Simulation summary

When a B interstitial in m-HfO2 (μ_tot(q = +3) = 0 μB, μ_tot(q = +2) = 1 μB, q = +3 in a metastable atomic configuration) is calculated with r2SCAN (remark: one charge is never the lowest (negative U); from an extrapolated curve; such values missed their lab check), the relaxation energy (charge +2, from the geometry of charge +3) is 1.84 eV and the Huang Rhys factor (charge +2, from the geometry of charge +3) is 41.